Computed values

* TaTe2 [P-6m2, No. 187]: BEEF-vdW density of electronic states g(E) within roughly 0.4 eV on either side of the Fermi level 0.724 states/eV per atom